Formula & Symmetry & Functional & Average volume per atom [Å³/atom] \\
\hline
VFe2Ge & I4/mmm, no. 139 & PBEsol & 11.3 \\
MnCu2 & P21/m & PBEsol & 11.8 \\